Compound; Space group; Functional; Softest optical mode frequency at q = 0 (negative if unstable) [cm^-1]
RuCuZn2; No. 123; DFT (LDA); 122.7
Pt2PdGa; No. 69; MACE-MPA-0 (machine-learned potential); 45.34